| Compound | Symmetry | System | Theory | Remark | Result |
|---|---|---|---|---|---|
| ordered BaZr₀.₅Ti₀.₅O₃ | #225 | La dopant on a Zr site (La_Zr), 1 in 4 | HISS | doubtful | net spin moment of the cell 1 μB |
| DyGa₄Ti₂ | #139 | neutral missing Ti atom (V_Ti), 28-atom cell | MGGAC | doubtful | net spin moment of the cell 25.26 μB |
| CdI2-type hafnium(IV) sulfide | - | Ir dopant on a Hf site (Ir_Hf), 1 in 9 | r2SCAN meta-GGA | - | net spin moment of the cell 1 μB; largest spin moment on one atom 0.342 μB |
| BaMg₂P₂ | #139 | Si dopant on a P site (Si_P), 1 in 18 | optB88-vdW | - | net spin moment of the cell 0.969 μB; largest spin moment on one atom 0.137 μB |
| Cd₅MgTe₆ | #3 | neutral Mg interstitial (Mgᵢ), 24-atom cell | optB86b-vdW | doubtful | net spin moment of the cell 0.003 μB |
| Ag₃F₇Pt | #8 | neutral Pt on the Ag site (Pt_Ag) (8-fold site), 33-atom cell | DFT (PBEsol) | - | net spin moment of the cell 0.967 μB; largest spin moment on one atom 0.359 μB |
| beta-PbO2 | P42/mnm | Sr substituting for Pb, 1 in 8 | MS0 | - | net spin moment of the cell 2.074 μB; largest spin moment on one atom 0.467 μB |
| Cd₂MgS₃ | #8 | neutral missing Cd atom (V_Cd) (site 2 of 4), 36-atom cell | PBEsol+SOC | doubtful: the moment doesn't fit the electron count, so bands are partly filled on this k-mesh | net spin moment of the cell 1.743 μB; largest spin moment on one atom 0.198 μB; largest orbital moment on one atom, in size 0.003 μB |
| CsScS2 | R3m | neutral S vacancy (site 1 of 2), 28-atom cell | DFT-LDA | doubtful: the moment doesn't fit the electron count, so bands are partly filled on this k-mesh | net spin moment of the cell 0.899 μB; largest spin moment on one atom 0.172 μB |
| NbAu2 | P6/mmm | V substituting for Nb, 1 in 9 | DFT (PBEsol) | doubtful | net spin moment of the cell 0.664 μB |
| Rb2OsF2Br4 | C2/m | O substituting for F, 1 in 8 | r2SCAN+D3(BJ)-ATM | - | net spin moment of the cell 7 μB; largest spin moment on one atom 1.135 μB |
| ordered In₀.₇₅Ga₀.₂₅P₀.₅As₀.₅ | #115 | neutral Ga on the As site (Ga_As) (site 3 of 3), 32-atom cell | r2SCAN meta-GGA | doubtful: the moment doesn't fit the electron count, so bands are partly filled on this k-mesh | net spin moment of the cell 1 μB; largest spin moment on one atom 0.185 μB |
| TiAgF6 | P-1 | neutral Ag vacancy, 32-atom cell | r2SCAN+D3(BJ)-ATM | - | net spin moment of the cell 1 μB; largest spin moment on one atom 0.318 μB |
| MgAl₂O₄ (magnesium aluminium oxide) | #141 | Pt dopant on an Al site (Pt_Al), 1 in 8 | DFT (PBEsol) | - | net spin moment of the cell 0.999 μB; largest spin moment on one atom 0.564 μB |
| wolframite-type magnesium molybdate | - | Bi dopant on a Mo site (Bi_Mo), 1 in 4 | r2SCAN+D3(BJ)-ATM | - | net spin moment of the cell 1 μB; largest spin moment on one atom 0.307 μB |
| O₆Pt₂Sn | - | neutral missing Pt atom (V_Pt) in a sheet, 27-atom cell | DFT-LDA | - | net spin moment of the cell 0.000 μB; largest spin moment on one atom 0.240 μB |